Calculations on gas-phase oxidative addition of Si2H6 at Ru(cod)(CO)2 to form Ru(SiH3)2(cod)(CO)2 (cod: 1,5-cyclooctadiene) with r2SCAN-D4//ωB97X-D3(BJ) (remark: the same calculation in ωB97M-V missed its lab check on transition metals' reaction enthalpies) yield a reaction enthalpy at 298 K of -145.5 kJ/mol.